With DFT (r2SCAN), we obtain for MgZrAu2Zn2 [P-3m1] an unscreened Drude plasma energy of 5.32 eV, a lowest principal unscreened plasma frequency of 5.23 eV, a lowest plasmon energy of 12.04 eV, an absorptance averaged over the solar spectrum in the opaque limit of 40 %, a fraction of daylight transmitted by a 10-nm-thick film of 29 % and a hyperbolic window width of 0.00 eV.

Calculations on Li4Pd3 [I4/mmm] with DFT (r2SCAN) yield an unscreened Drude plasma energy of 6.73 eV, a lowest principal unscreened plasma frequency of 5.52 eV, a lowest plasmon energy of 7.17 eV, a plasmonic FOM (−Re ε/Im ε) at 633 nm of 0.69, an absorptance averaged over the solar spectrum in the opaque limit of 31 % and a fraction of daylight transmitted by a 10-nm-thick film of 39 %.

Calculations on ScIrGe [P-62m, #189] with DFT (r2SCAN) yield an unscreened Drude plasma energy of 4.31 eV, a lowest principal unscreened plasma frequency of 1.83 eV, a lowest plasmon energy of 20.22 eV, an absorptance averaged over the solar spectrum in the opaque limit of 47 %, a fraction of daylight transmitted by a 10-nm-thick film of 35 % and a hyperbolic window width of 0.25 eV.

With DFT (r2SCAN), we obtain for Ca2MgIn5 [I4/mmm] an unscreened Drude plasma energy of 6.06 eV, a lowest principal unscreened plasma frequency of 5.69 eV, a lowest plasmon energy of 11.48 eV, a plasmonic FOM (−Re ε/Im ε) at 633 nm of 1.6, an absorptance averaged over the solar spectrum in the opaque limit of 19 % and a fraction of daylight transmitted by a 10-nm-thick film of 23 %.

With DFT (r2SCAN), we obtain for NaIn [Fd-3m, #227] an unscreened Drude plasma energy of 2.93 eV, a lowest plasmon energy of 10.45 eV, an absorptance averaged over the solar spectrum in the opaque limit of 38 %, a fraction of daylight transmitted by a 10-nm-thick film of 10 % and an avg. Im ε_inter for λ from 800 to 2500 nm of 26.

Calculations on Pd6Pt2Ge [P-1] with DFT (r2SCAN) yield an unscreened Drude plasma energy of 3.89 eV, a lowest principal unscreened plasma frequency of 3.46 eV, a plasmonic FOM (−Re ε/Im ε) at 633 nm of 0.60, an absorptance averaged over the solar spectrum in the opaque limit of 29 %, a fraction of daylight transmitted by a 10-nm-thick film of 22 % and a hyperbolic window width of 0.00 eV.

With DFT (r2SCAN), we obtain for Sc2GeSe [R-3m, #166] an unscreened Drude plasma energy of 2.45 eV, a lowest principal unscreened plasma frequency of 2.26 eV, a lowest plasmon energy of 17.37 eV, an absorptance averaged over the solar spectrum in the opaque limit of 56 %, a fraction of daylight transmitted by a 10-nm-thick film of 35 % and a hyperbolic window width of 0.00 eV.

With DFT (r2SCAN), we obtain for SrAg3Ga3 [R-3m, #166] an unscreened Drude plasma energy of 4.05 eV, a lowest principal unscreened plasma frequency of 3.91 eV, a lowest plasmon energy of 10.79 eV, a plasmonic FOM (−Re ε/Im ε) at 633 nm of 0.61, an absorptance averaged over the solar spectrum in the opaque limit of 30 % and a fraction of daylight transmitted by a 10-nm-thick film of 20 %.

Calculations on 3C-BaRuO3 with DFT (r2SCAN) yield an unscreened Drude plasma energy of 4.17 eV, a lowest plasmon energy of 1.60 eV, a transparency window width above the plasmon energy of 0.32 eV, an absorptance averaged over the solar spectrum in the opaque limit of 58 %, a fraction of daylight transmitted by a 10-nm-thick film of 80 % and an avg. Im ε_inter for λ from 800 to 2500 nm of 1.2.

With DFT (r2SCAN), we obtain for Ca5Rh3 [P6_3/mcm, #193] an unscreened Drude plasma energy of 2.79 eV, a lowest principal unscreened plasma frequency of 1.54 eV, a lowest plasmon energy of 5.63 eV, a plasmonic FOM (−Re ε/Im ε) at 633 nm of 0.21, an absorptance averaged over the solar spectrum in the opaque limit of 44 % and a fraction of daylight transmitted by a 10-nm-thick film of 36 %.

With DFT (r2SCAN), we obtain for NaZn5 [P6/mmm, #191] an unscreened Drude plasma energy of 6.42 eV, a lowest principal unscreened plasma frequency of 6.00 eV, a lowest plasmon energy of 11.36 eV, a plasmonic FOM (−Re ε/Im ε) at 633 nm of 1.4, an absorptance averaged over the solar spectrum in the opaque limit of 25 % and a fraction of daylight transmitted by a 10-nm-thick film of 25 %.

With DFT (r2SCAN), we obtain for Pt2SnSi [Pmmn, #59] an unscreened Drude plasma energy of 6.38 eV, a lowest principal unscreened plasma frequency of 5.10 eV, a lowest plasmon energy of 17.70 eV, a plasmonic FOM (−Re ε/Im ε) at 633 nm of 0.52, an absorptance averaged over the solar spectrum in the opaque limit of 34 % and a fraction of daylight transmitted by a 10-nm-thick film of 29 %.

With DFT (r2SCAN), we obtain for Sr2Zn5Ga [Cmcm, #63] an unscreened Drude plasma energy of 3.56 eV, a lowest principal unscreened plasma frequency of 2.82 eV, a lowest plasmon energy of 11.31 eV, a plasmonic FOM (−Re ε/Im ε) at 633 nm of 0.55, an absorptance averaged over the solar spectrum in the opaque limit of 32 % and a fraction of daylight transmitted by a 10-nm-thick film of 29 %.

Calculations on TiIrAu [Cmcm] with DFT (r2SCAN) yield an unscreened Drude plasma energy of 3.66 eV, a lowest principal unscreened plasma frequency of 2.38 eV, a lowest plasmon energy of 11.88 eV, an absorptance averaged over the solar spectrum in the opaque limit of 43 %, a fraction of daylight transmitted by a 10-nm-thick film of 14 % and a hyperbolic window width of 0.00 eV.

Calculations on SrPdPt2 [R-3m, #166] with DFT (r2SCAN) yield an unscreened Drude plasma energy of 3.27 eV, a lowest principal unscreened plasma frequency of 1.72 eV, a plasmonic FOM (−Re ε/Im ε) at 633 nm of 0.35, an absorptance averaged over the solar spectrum in the opaque limit of 38 %, a fraction of daylight transmitted by a 10-nm-thick film of 23 % and a hyperbolic window width of 0.00 eV.

With r2SCAN+rVV10, we obtain for TaTe4 [P4/mcc, #124] an unscreened Drude plasma energy of 2.43 eV, a lowest principal unscreened plasma frequency of 2.01 eV, a lowest plasmon energy of 0.90 eV, a transparency window width above the plasmon energy of 0.00 eV, an absorptance averaged over the solar spectrum in the opaque limit of 56 % and a fraction of daylight transmitted by a 10-nm-thick film of 26 %.